DFT results

triclinic BaAu₂SnSe₃S in P1 | r²SCAN | volume per atom: 29.1 A^3/atom
rhombohedral Zn₃Al in R3̄m | r²SCAN | average DOS within approximately ±0.2 eV of the Fermi level: 0.285 states/eV per atom | average Fermi velocity: 11.34 10⁵ m/s
cubic AuCuSi in F4̄3m, Co substitutional on Cu, on 1 of 8 sublattice sites | HSE12s | average DOS within approximately ±0.4 eV of the Fermi level: 0.308 states/eV per atom
triclinic SnGeTeS₃ in P1 | MS1 | volume per atom: 30.9 A^3/atom
monoclinic PtV₂S₆ in C2/m, two-dimensional (2D) nanosheet, 1-layer-thick film | MGGAC | work function Φ: 5.89 eV
Ti₂GaGe₃, (010)-cut slab, ≈11-Å-thick layer, indices in the ordered crystal's lattice basis | GGA-PBEsol | average DOS within approximately ±0.2 eV of the Fermi level: 0.683 states/eV per atom
cubic Fe₅Ge₃ in Im3̄m | r²SCAN (remark: doubtful) | volume per atom: 12.4 A^3/atom
orthorhombic Sr₂Ga₃ (100) surface in Fdd2, 10.4 Å thick layer | GGA-PBEsol | specific surface energy: 0.77 J/m2
rhombohedral Y₈GaGe₃Te₄ in R3̄m, neutral Ge-on-Te antisite defect (site 2 of 2), calculated in a cell of 32 atoms | WC | average DOS within approximately ±0.4 eV of the Fermi level: 0.527 states/eV per atom
Ge₈Se₃STe₄, two-dimensional (2D) nanosheet | r²SCAN (remark: doubtful: it includes the strain energy of another functional's geometry) | enthalpy of formation: -0.01 eV per atom
tetragonal CaCo₂SiGe in I4mm, neutral interstitial N, 25-atom cell, chemical potentials of the pure elements | GGA-PBEsol | defect formation energy: 0.04 eV
orthorhombic Sc₄InAlN₆ in Pmm2, neutral Sc-on-Al antisite defect, calculated in a cell of 48 atoms | DD-PBE0 | calculated widest DOS gap near the Fermi level EF: 1.424 eV | calculated HOMO-LUMO energy gap ΔEHL: 1.424 eV